First-principles data

- interstitial H near the monoclinic ZrO2(001)/amorphous SiO2 interface, 1.5 Å into the amorphous SiO2 from interface 1, bonded to 1 O at charge +1, bonded to 1 Si at charge -1: TASK (remark: one site in one model; shallow levels aren't counted; includes a wider rearrangement of the stack; its depth differs with its charge) favoured charge state with the Fermi level at the valence band edge of monoclinic ZrO2 1 e, stable charge state at EF = E_CBM of monoclinic ZrO2 -1 e